First-principles data

Task: estimate the binary-encounter-Bethe (BEB) theory on G0W0 levels//ωB97X-D3(BJ) result for gaseous Hf(NMe2)3(OSiH3) (name: tris(dimethylamido)(siloxo)hafnium) (remark: not checked against measurements).
Answer: total cross section for ionization by electron impact at 70 eV 36.9 Å², total cross section for ionization by electron impact at 100 eV 35.8 Å², total cross section for ionization by electron impact at 200 eV 28.3 Å², total cross section for ionization by electron impact at 500 eV 16.5 Å² and total cross section for ionization by electron impact at 1000 eV 10.0 Å²

Task: estimate the binary-encounter-Bethe (BEB) theory on G0W0 levels//ωB97X-D3(BJ) result for gaseous TeCl3 (name: tellurium trichloride) (remark: not checked against measurements).
Answer: total cross section for ionization by electron impact at 70 eV 15.4 Å², total cross section for ionization by electron impact at 100 eV 14.5 Å², total cross section for ionization by electron impact at 200 eV 10.9 Å², total cross section for ionization by electron impact at 500 eV 6.12 Å² and total cross section for ionization by electron impact at 1000 eV 3.64 Å²

Q: What does binary-encounter-Bethe (BEB) theory on G0W0 levels//ωB97X-D3(BJ) give for gaseous SiBr(OMe)2 (name: bromodimethoxosilicon) (remark: not checked against measurements)?
A: The total cross section for ionization by electron impact at 70 eV is 16.5 Å², the total cross section for ionization by electron impact at 100 eV is 16.1 Å², the total cross section for ionization by electron impact at 200 eV is 12.8 Å², the total cross section for ionization by electron impact at 500 eV is 7.49 Å² and the total cross section for ionization by electron impact at 1000 eV is 4.54 Å².

Q: What does binary-encounter-Bethe (BEB) theory on G0W0 levels//ωB97X-D3(BJ) give for gaseous ZnMe(SiCl3) (name: methyl(trichlorosilyl)zinc) (remark: not checked against measurements)?
A: The total cross section for ionization by electron impact at 70 eV is 19.2 Å², the total cross section for ionization by electron impact at 100 eV is 18.5 Å², the total cross section for ionization by electron impact at 200 eV is 14.7 Å², the total cross section for ionization by electron impact at 500 eV is 8.81 Å² and the total cross section for ionization by electron impact at 1000 eV is 5.43 Å².